Computed values

Calculations on interstitial H in amorphous InGaZnO4 of low density (5.24 g/cm³) (mean over 4 sites with 2 In around the site) with HSE06 (remark: a learned potential made the glass; probably too shallow; leaves out levels buried in the valence band) yield an E_KS(H, occupied) − E_C at charge state -1 of -1.92 eV.